First-principles data

According to r²SCAN, Ti<sub>4</sub>Fe<sub>3</sub>Ru (P4/mmm, #123) (remark: metallic, and in good metals electrons carry most of the heat) has a K/G of 1.83, a longitudinal wave speed c<sub>L</sub> of 7.09 km s⁻¹, a transverse sound velocity of 3.99 km s⁻¹, a mean sound velocity v<sub>m</sub> of 4.44 km s⁻¹, a Debye temperature θ<sub>D</sub> of 560 K and a κ<sub>L</sub>,min of 1.5 W m⁻¹ K⁻¹.